{"formula": "Ta-Pt compound TaPt4", "sg": "I4/m, #87", "xc": "HSE06", "E_form [eV atom⁻¹]": -0.7}
{"formula": "Mo6B3C", "sg": "Amm2, #38", "xc": "LDA", "V/N [Å³/atom]": 11}
{"formula": "MnBi2O6", "sg": "P-31m", "xc": "PBEsol", "remark": "not the ground state", "elastic stiffness constant C13 [GPa]": 119.8, "elastic stiffness constant C33 [GPa]": 181.5, "elastic stiffness constant C44 [GPa]": 93.41, "highest phonon frequency at q = 0 for the cell used in the calculation [cm-1]": 494.8, "maximum spin magnetic moment on a single atom [Bohr magnetons]": 2.357, "Poisson's ratio from the Hill-averaged bulk and shear moduli": 0.339}
{"formula": "NbWNiAl3", "sg": "R3m", "xc": "HSE06", "highest phonon frequency at q = 0 for the cell used in the calculation [cm-1]": 571.3, "ΔE_mix vs. R-3m W2NiAl3 and R-3m Nb2NiAl3 [meV atom⁻¹]": -34.53}